| crystal | space group | method | interband ε2 (0.5 eV) | interband ε2 (0.75 eV) | interband ε2 (1 eV) | interband ε2 (1.25 eV) | interband ε2 (1.5 eV) | interband ε2 (2 eV) |
|---|---|---|---|---|---|---|---|---|
| La₈RhZn₂ | #12 | DFT (r2SCAN) | 75 | 63 | 52 | 43 | 36 | 23 |